Calculated properties

## tetragonal CoRh₂Pt₂ in I4/mmm
r2SCAN meta-GGA results
remark: the magnetic order is undecided
largest atomic moment: 2.23 μB
magnetisation: 0.00 T
size of the spin polarisation at Fermi level: 0.0 %
lead of parallel spins over the best other order: -3.3 meV per magnetic atom